{"compound": "organosilicate glass (SiCOH) with one methyl group to three Si (modelled as Si30C10O55H30)", "system": "reaction Si-O + NH3 → Si-NH2 + H-O of one molecule with one Si-O bond, at one 1.6 Å bond picked as typical, with the attacked Si bonded to 4 O, and the leaving O to 2 Si at an angle of 153° to the bond", "method": "r²SCAN on r²SCAN+rVV10 geometries", "remark": "barely checked against measurements; the glass is a bond-switching model; probably about 0.2 eV too low, to judge by coupled cluster on molecules", "E(TS) − E(free molecule) − E(empty glass) [eV]": 2.01, "barrier height from the molecule's lowest-energy configuration adjacent to the bond [eV]": 0.56}
{"compound": "clean Ru(0001)", "system": "reaction Ti(NMe2)4 → Ti(NMe2)3* + NMe2* (Ti(NMe2)4 = tetrakis(dimethylamido)titanium), 1.01 nm² supercell", "method": "optB88-vdW//r²SCAN+rVV10", "remark": "r2SCAN+rVV10 missed its lab check on barriers", "transition-state level, with the zero of energy at the separated reactants [eV]": -2.28}
{"compound": "m-ZrO2(-111) hydroxylated with 4.5 bridging OH nm⁻²", "system": "reaction Ru(tmm)(CO)3 → Ru(tmm)(CO)2* + CO (Ru(tmm)(CO)3 = tricarbonyl(trimethylenemethane)ruthenium) at a full inhibitor layer of 3-hexyne (bound by hexyne + H* → C6H11*; 3.0 per nm²), 1.33 nm² supercell", "method": "rev-vdW-DF2//r²SCAN+rVV10", "remark": "not checked against measurements; from a constrained structure, not a true saddle", "transition-state level, with the zero of energy at the separated reactants [eV]": 4.02, "surface reaction barrier starting from the adsorbed state [eV]": 4.39, "ΔE‡ shift of the TS level by the inhibitor (inhibited − uninhibited, best site on each) [eV]": 3.10}
{"compound": "a-TiO2 with an OH site density of 4.1 sites/nm²", "system": "reaction O-[C5H13O2Si]* + Hf(NMe2)4 → O-Hf(NMe2)3* + [C5H13O2Si]NMe2* (Hf(NMe2)4 = tetrakis(dimethylamido)hafnium) at a full inhibitor layer of trimethoxy(propyl)silane (bound by Si(nPr)(OMe)3 + H* → SiC5H13O2* + CH4O; 2.0 per nm²), less one molecule per cell,, 1.46 nm² supercell", "method": "HSE06-D3(BJ)//r²SCAN+rVV10", "remark": "not checked against measurements; an unconfirmed saddle; one patch of a glass that a learned potential made", "transition-state level, with the zero of energy at the separated reactants [eV]": 0.44, "surface reaction barrier starting from the adsorbed state [eV]": 1.53}
{"compound": "β-Si3N4(0001) with 6.0 OH/nm² and 6.0 NH/nm²", "system": "reaction O-[C4H12NSi]* + Ru(EtCp)2 → O-Ru(EtCp)* + [C4H12NSi]EtCp (Ru(EtCp)2 = bis(ethylcyclopentadienyl)ruthenium) at a full inhibitor layer of bis(dimethylamino)dimethylsilane (bound by SiMe2(NMe2)2 + H* → SiC4H12N* + C2H7N; 2.0 per nm²), less one molecule per cell,, 1.50 nm² supercell", "method": "HSE06-D3(BJ)//r²SCAN+rVV10", "remark": "not checked against measurements; from a constrained structure, not a true saddle; the slab has a lower form", "transition-state level, with the zero of energy at the separated reactants [eV]": 5.15, "surface reaction barrier starting from the adsorbed state [eV]": 6.36}
{"compound": "a-HfO2 with an OH site density of 6.7 sites/nm²", "system": "reaction O-H* + HfCl4 → O-HfCl3* + HCl at a full inhibitor layer of 3-hexyne (bound by hexyne + H* → C6H11*; 2.5 per nm²), less one molecule per cell,, 1.19 nm² supercell", "method": "rev-vdW-DF2//r²SCAN+rVV10", "remark": "not checked against measurements; one patch of a glass that a learned potential made", "transition-state level, with the zero of energy at the separated reactants [eV]": -1.07, "surface reaction barrier starting from the adsorbed state [eV]": 0.36, "ΔE‡ shift of the TS level by the inhibitor (inhibited − uninhibited, best site on each) [eV]": 0.24, "reaction energy from the separated reactants to the adsorbed products [eV]": -1.57, "reaction energy including product desorption, relative to the separated reactants [eV]": -1.08}
{"compound": "clean W(110)", "system": "reaction Hf(NMe2)4 → C8H23HfN4* + H* (by C-H scission; Hf(NMe2)4 = tetrakis(dimethylamido)hafnium) at a full inhibitor layer of acetic acid (bound by AcOH → C2H3O2* + ½ H2; 7.4 per nm²), less one molecule per cell,, 1.48 nm² supercell", "method": "r²SCAN+rVV10", "remark": "not checked against measurements", "transition-state level, with the zero of energy at the separated reactants [eV]": 1.66, "surface reaction barrier starting from the adsorbed state [eV]": 2.20, "ΔE‡ shift of the TS level by the inhibitor (inhibited − uninhibited, best site on each) [eV]": 5.28}
{"compound": "α-cristobalite SiO2(101) with 4.9 single silanols per nm²", "system": "reaction O-H* + MoO2Cl2 → O-MoO2Cl* + HCl at a full inhibitor layer of (dimethylamino)trimethylsilane (bound by SiMe3(NMe2) + H* → SiC3H9* + C2H7N; 2.5 per nm²), less one molecule per cell,, 1.63 nm² cell", "method": "rev-vdW-DF2//r²SCAN+rVV10", "remark": "not checked against measurements", "transition-state level, with the zero of energy at the separated reactants [eV]": 0.21, "surface reaction barrier starting from the adsorbed state [eV]": 0.79, "reaction energy from the separated reactants to the adsorbed products [eV]": -0.10, "reaction energy including product desorption, relative to the separated reactants [eV]": -0.01}
{"compound": "bare TiN(100)", "system": "reaction Ru(dmbd)(CO)3 → Ru(dmbd)(CO)2* + CO* (Ru(dmbd)(CO)3 = tricarbonyl(2,3-dimethylbutadiene)ruthenium) at a full inhibitor layer of butanal (bound by butanal → C4H7O* + ½ H2; 5.6 per nm²), less one molecule per cell,, 1.78 nm² cell", "method": "r²SCAN+rVV10", "remark": "not checked against measurements; a higher saddle may lie on the way; a spectator ligand has slipped on or left its metal; from a constrained structure, not a true saddle", "transition-state level, with the zero of energy at the separated reactants [eV]": 1.40, "ΔE‡ shift of the TS level by the inhibitor (inhibited − uninhibited, best site on each) [eV]": 2.39}
{"compound": "clean Mo(110)", "system": "reaction [C4H7O]* + Ru(tmm)(CO)3 → [C4H7O]Ru(tmm)(CO)2* + CO (Ru(tmm)(CO)3 = tricarbonyl(trimethylenemethane)ruthenium) at a full inhibitor layer of butanal (bound by butanal → C4H7O* + ½ H2; 5.9 per nm²), 1.54 nm² supercell", "method": "optB88-vdW//r²SCAN+rVV10", "remark": "not checked against measurements; a structure isn't fully relaxed; from a constrained structure, not a true saddle", "transition-state level, with the zero of energy at the separated reactants [eV]": 4.45, "surface reaction barrier starting from the adsorbed state [eV]": 5.03}
{"compound": "hydrogenated amorphous silicon carbide (a-SiC:H, 42 at.% H, Si40C44H60 cell)", "system": "reaction Si-C + NH3 → Si-NH2 + H-C of one molecule with one Si-C bond, one representative site: d(Si–C) = 1.9 Å, attacked Si neighbors 4 C, leaving C neighbors 2 H + 2 Si, ∠Si–C–X = 106°, 108°, 109° from this bond", "method": "r²SCAN+rVV10", "remark": "barely checked against measurements; the glass is a bond-switching model; probably about 0.2 eV too low, to judge by coupled cluster on molecules", "E(TS) − E(free molecule) − E(empty glass) [eV]": 3.62, "barrier height from the molecule's lowest-energy configuration adjacent to the bond [eV]": 3.66}
{"compound": "clean Cu(111)", "system": "reaction [C4H9S]* + Hf(OiPr)4 → OiPr* + [C4H9S]Hf(OiPr)3* (Hf(OiPr)4 = tetraisopropoxohafnium) at a full inhibitor layer of butanethiol (bound by BuSH → C4H9S* + ½ H2; 6.1 per nm²), 1.48 nm² supercell", "method": "r²SCAN+rVV10", "remark": "not checked against measurements; a higher saddle may lie on the way; a surface atom is drawn up, over an unknown barrier; an inhibitor lifts off the surface, over an unknown barrier; an unconfirmed saddle", "transition-state level, with the zero of energy at the separated reactants [eV]": 2.58, "surface reaction barrier starting from the adsorbed state [eV]": 3.26}